Simulation summary

| Formula | Case | Theory | Remark | Result |
|---|---|---|---|---|
| Li on W's site in amorphous Ta40W35Si25 | mean over sites | RPBE on r²SCAN geometries | not checked against measurements; a learned potential made the glass; only 1 site gave a value; sites were chosen for an easy hop of the host's atom | binding energy of the solute–V_W pair at neighbouring sites (positive = bound) 0.04 eV; migration barrier into a neighboring W vacancy 1.27 eV; relative activation energy for vacancy hopping vs W (barrier difference less binding) -1.36 eV |
| copper in place of an tungsten atom in amorphous W$_{50}$Si$_{20}$N$_{30}$ | mean over sites | PBEsol on r²SCAN geometries | not checked against measurements; a learned potential made the glass; some hops differ from the host atom's; only 2 sites gave a value; sites were chosen for an easy hop of the host's atom | binding energy of the solute–V_W pair at neighbouring sites (positive = bound) 0.10 eV |